## GeSi2O6 (C2), +1.2% biaxial strain parallel to (001)
SevenNet-l3i5 (machine-learned potential) results
energy relative to the unstrained cell: 0.884 meV/atom
mean in-plane stress, positive in tension: 0.854 GPa

## NaLiNb2O6 (R3), -1.6% biaxial strain parallel to (11-20)
PBE results
energy relative to the unstrained cell: 3.867 meV/atom
mean in-plane stress, positive in tension: -3.243 GPa

## 2H-ScCuO2 (P63/mmc), -0.8% biaxial strain in the (0001) plane
PET-OMat-S (machine-learned potential) results
energy relative to the unstrained cell: 1.143 meV/atom
mean in-plane stress, positive in tension: -1.795 GPa

## Sn2GeSiO8 (Pmmm), +4.5% shear deformation between [010] and [100]
MACE-MPA-0 (machine-learned potential) results
energy relative to the unstrained cell: 9.168 meV/atom
shear stress: 6.041 GPa

## CdHgSeTe (P3m1), -1% biaxial strain parallel to (0001)
TPSS results
energy relative to the unstrained cell: 1.439 meV/atom
mean in-plane stress, positive in tension: -0.683 GPa

## Ga2InAl2N5 (R3m), -2% biaxial strain in the (0001) plane
PBE results
energy relative to the unstrained cell: 14.07 meV/atom
mean in-plane stress, positive in tension: -11.74 GPa

## InGaPAs (P3m1), +2.25% uniaxial strain along [0001], other dimensions held
PBEsol results
energy relative to the unstrained cell: 5.092 meV/atom
uniaxial stress, positive in tension: 3.067 GPa

## Pb3ZrTi2O9 (Pmm2), +1.5% biaxial strain parallel to (100)
PET-OMat-S+D3(BJ) (machine-learned potential) results
energy relative to the unstrained cell: 2.970 meV/atom
mean in-plane stress, positive in tension: 2.223 GPa

## TiPtSi (Pnma), -1.2% biaxial strain parallel to (100)
MACE-MPA-0 (machine-learned potential) results
energy relative to the unstrained cell: 4.502 meV/atom
mean in-plane stress, positive in tension: -4.020 GPa

## Mg2ScTa (Pmm2), +2.4% biaxial strain parallel to (001)
PET-OMat-S (machine-learned potential) results
energy relative to the unstrained cell: 9.271 meV/atom
mean in-plane stress, positive in tension: 2.914 GPa

## SnGeSi2O8 (Cmmm), -1.6% biaxial strain parallel to (001)
rigid-ion Morse (force field) results
energy relative to the unstrained cell: 7.911 meV/atom
mean in-plane stress, positive in tension: -8.596 GPa

## cubic BaTiO3 (Pm-3m), +3% biaxial strain in the (110) plane, other dimensions held
rigid-ion Morse (force field) results
energy relative to the unstrained cell: 26.38 meV/atom
mean in-plane stress, positive in tension: 10.22 GPa

## IrMn (C2/m), -1.5% biaxial strain parallel to (001)
PET-OMat-S (machine-learned potential) results
energy relative to the unstrained cell: 1.798 meV/atom
mean in-plane stress, positive in tension: -1.284 GPa

## CrFeAs2 (P-3m1), +1.5% biaxial strain in the (0001) plane, other dimensions held
MACE-MPA-0 (machine-learned potential) results
remark: doubtful: it relaxed to a cell whose proportions differ from the given one's by over 8%
energy relative to the unstrained cell: 3.487 meV/atom
mean in-plane stress, positive in tension: 2.380 GPa

## Ni2Cu3 (C2/m), [100] axis strained by -3%, remaining dimensions unchanged
PBEsol results
energy relative to the unstrained cell: 11.68 meV/atom
uniaxial stress, positive in tension: -11.41 GPa

## CdZnSSe (Pmm2), +1.6% biaxial strain in the (001) plane, other dimensions held
Stillinger-Weber (force field) results
energy relative to the unstrained cell: 5.823 meV/atom
mean in-plane stress, positive in tension: 2.399 GPa

## BrF3 (Cmc2_1), -0.5% biaxial strain parallel to (001)
MACE-MPA-0+D3(BJ) (machine-learned potential) results
energy relative to the unstrained cell: 0.027 meV/atom
mean in-plane stress, positive in tension: -0.047 GPa

## BiAlO3 (R3m), +1.5% uniaxial strain along [11-20], other dimensions held
PET-OMat-S (machine-learned potential) results
energy relative to the unstrained cell: 2.107 meV/atom
uniaxial stress, positive in tension: 3.860 GPa

## h-ScN (P6_3/mmc), uniaxial strain ε = -3% along [0001]
AM05 results
remark: doubtful: it includes the strain energy of another functional's geometry
energy relative to the unstrained cell: 16.21 meV/atom

## InSc2N3 (P-3m1), biaxially strained by +1.6% in the (0001) plane, cell otherwise fixed
SevenNet-0 (machine-learned potential) results
energy relative to the unstrained cell: 7.936 meV/atom
mean in-plane stress, positive in tension: 6.527 GPa

## BAs (P63/mmc), +4.5% uniaxial strain along [11-20]
r2SCAN+rVV10 results
energy relative to the unstrained cell: 35.47 meV/atom
uniaxial stress, positive in tension: 13.36 GPa

## NbW2 (I4/mmm), +0.8% biaxial strain in the (001) plane
PET-MAD-S 1.6 (machine-learned potential) results
energy relative to the unstrained cell: 2.186 meV/atom
mean in-plane stress, positive in tension: 2.617 GPa

## Na4CdTl3 (P-4m2), -1% biaxial strain parallel to (100)
PET-OMAD-S (machine-learned potential) results
energy relative to the unstrained cell: 0.791 meV/atom
mean in-plane stress, positive in tension: -0.519 GPa

## CaMgZn4As4 (P2/m), +0.75% shear deformation between [100] and [010]
PET-MAD-S 1.6+D3(BJ) (machine-learned potential) results
energy relative to the unstrained cell: 0.092 meV/atom
shear stress: 0.177 GPa